Calculated properties

DFT-LDA predicts that a bilayer of PtSSe (Se-Pt-S from the bottom) on PtSSe (S-Pt-Se from the bottom) in AbC BcA stacking (atomic planes listed from the bottom, A/B/C for anions and a/b/c for cations) (remark: not checked against measurements) has a valence band edge Ev relative to the vacuum above the top surface of -6.192 eV and a CBM vs. vacuum (top surface) of -5.284 eV.